First-principles data

K4Ta4Si3O18 (space group P-43m) by r²SCAN, of the electrons alone, at long wavelengths → refractive index 1.887, birefringence 0.000
orthorhombic Cs2Pb2O3 (space group Pmmn) by r²SCAN+rVV10 → magnetic moment 0.00 μB/atom
rhombohedral Tl2CaSe2 (space group R-3m) by r²SCAN+rVV10 → density 6.80 g/cm³, energy above competing phases 19 meV/atom, cohesive energy 3.63 eV/atom
K2Zn (space group Pnma) by r²SCAN+rVV10 → formation energy 0.12 eV/atom
orthorhombic Tl3InCl4 (space group Pmm2) by r²SCAN+rVV10 → lowest optical vibration 11 cm⁻¹, highest vibration at Γ, with the longitudinal shift 197 cm⁻¹
rhombohedral LaZnAsTe (space group R3m) by r2SCAN → electronic permittivity 12.13
orthorhombic Ti3B4 (space group Immm) by r2SCAN → magnetic moment 0.00 μB/atom
rhombohedral GaCr3O4(OH)4 (space group R3m) by r²SCAN+rVV10 → largest atomic moment 2.40 μB, magnetisation 0.00 T, lead of parallel spins over the best other order -8 meV per magnetic atom
orthorhombic AcCuSnSe3 (space group Cmcm) by r2SCAN → electronic permittivity 10.28
CsAuO2 (space group Cmcm) by r2SCAN → volume 24.7 Å³/atom
orthorhombic K2BiH (space group Cmcm) by G0W0 with spin-orbit coupling → theoretical band gap 1.66 eV
Mo2O6·H2O (space group P21) by r²SCAN+rVV10 → static dielectric constant 10.9
cubic K2RhGaH6 (space group Fm-3m) by HSE06 → theoretical band gap 1.13 eV
Cu3NbS4 (space group I-42m) by r2SCAN → theoretical least direct gap 0.63 eV
orthorhombic SrSn2Cl6 (space group Pnma) by r²SCAN+rVV10 → density 3.89 g/cm³, energy above competing phases 11 meV/atom, cohesive energy 3.64 eV/atom
rhombohedral LiMnP (space group R-3m) by r2SCAN → electron effective mass 1.29 m_e